The reaction Cl(g) → Cl(surface) on Si(100) slab with Cl surface coverage of 6.8 atoms per square nanometre, built from the bare p(2×2) surface with buckled dimers (surface unit cell of 1.18 nm²) was studied in r2SCAN+rVV10 (remark: this method missed its lab check on metals), where its avg. reaction energy, zero to current coverage equals -4.16 eV.
The reaction HCl(g) → HCl(surface, split or whole) on aminated monoclinic HfO2(001) (3.8 bridging NH2/nm², 3.8 bridging OH/nm²) after adsorption of 1.9 HCl/nm² (surface unit cell of 1.05 nm²) was studied in r2SCAN+rVV10 (remark: not checked against measurements; a rebuilt layer, which a real surface needn't reach; the starting surface has a lower form), where its avg. reaction energy, zero to current coverage equals -1.96 eV and its coverage-averaged reaction energy, 0.9 nm⁻² → this coverage equals -1.99 eV.
Within HSE06//r2SCAN+rVV10, the reaction N(surface) + 3 HF(g) → 3 F(surface) + NH3(g) on rearranged form of amorphous Si3N4 with F and NH, after replacing 3.4 N per nm² by 3 F each (surface unit cell of 1.16 nm²) (remark: not checked against measurements; a rebuilt layer, which a real surface needn't reach; its edge-sharing tetrahedra may be unusually reactive; one patch of a glass that a learned potential made) is found to have an avg. reaction energy, zero to current coverage of -3.50 eV and a coverage-averaged reaction energy, 2.6 nm⁻² → this coverage of -2.52 eV.
The reaction 1/2 H2(g) → H(surface) on initially clean Al(110) after adsorption of 17.8 H atoms per nm² (surface unit cell of 0.90 nm²) was studied in rev-vdW-DF2//r2SCAN+rVV10 (remark: r2SCAN+rVV10 missed its lab check; a rebuilt layer, which a real surface needn't reach), where its avg. reaction energy, zero to current coverage equals 0.02 eV and its coverage-averaged reaction energy, 13.3 nm⁻² → this coverage equals 0.03 eV.
Within RPBE//r2SCAN+rVV10, the reaction 1/2 H2(g) → H(surface) on initially clean Cu(110) after adsorption of 2.8 H atoms per nm² (surface unit cell of 0.72 nm²) (remark: r2SCAN+rVV10 missed its lab check) is found to have an avg. reaction energy, zero to current coverage of 0.01 eV and a coverage-averaged reaction energy, 1.4 nm⁻² → this coverage of 0.00 eV.
Within HSE06//r2SCAN+rVV10, the reaction 1/2 F2(g) → F(surface) on initially bare AlN(10-10), after adsorbing 8.6 F per nm² (0.93 nm² cell) (remark: not checked against measurements; a rebuilt layer, which a real surface needn't reach) is found to have an avg. reaction energy, zero to current coverage of -4.17 eV and a coverage-averaged reaction energy, 6.5 nm⁻² → this coverage of -3.88 eV.
Within rev-vdW-DF2//r2SCAN+rVV10, the reaction 1/2 Cl2(g) → Cl(surface) on Mo(110) precovered with 0.5 ML O in threefold hollow sites (2×1), with 3.6 Cl/nm² then adsorbed (surface unit cell of 1.12 nm²) (remark: r2SCAN+rVV10 missed its lab check; a rebuilt layer, which a real surface needn't reach) is found to have an avg. reaction energy, zero to current coverage of -2.43 eV.
The reaction Br(g) → Br(surface) on initially bare Si0.5Ge0.5(100), with buckled dimers (p(2×2)), after adsorbing 3.3 Br per nm² (surface unit cell of 1.23 nm²) was studied in RPBE//r2SCAN+rVV10 (remark: r2SCAN+rVV10 missed its lab check on metals; one random arrangement of the alloy), where its avg. reaction energy, zero to current coverage equals -2.90 eV.